Crystal; Space group; Functional; Result; lab value
monoclinic strontium dicarbide; No. 12; r²SCAN; "ρ_calc 3.61 g cm⁻³; ΔE vs. competing phases 68 meV per atom; atomisation energy per atom 5.76 eV/atom"; SrC2 (I4/mmm): density = 3.19 g/cm³ (pycnometry)
tetragonal BaSr7Ti4Tc4O24; No. 123; r²SCAN; "ρ_calc 5.81 g cm⁻³; ΔE vs. competing phases 8 meV per atom; atomisation energy per atom 6.10 eV/atom"; -
Ti2SeS2; Cmc21; r2SCAN+rVV10; "ρ_calc 4.43 g cm⁻³; ΔE vs. competing phases 21 meV per atom; atomisation energy per atom 5.29 eV/atom; density of states at the Fermi energy 0.44 per eV per atom"; -
tetragonal ZrCoNi2P; No. 139; r2SCAN+rVV10; "ρ_calc 7.62 g cm⁻³; ΔE vs. competing phases 153 meV per atom; atomisation energy per atom 5.49 eV/atom; density of states at the Fermi energy 0.41 per eV per atom"; -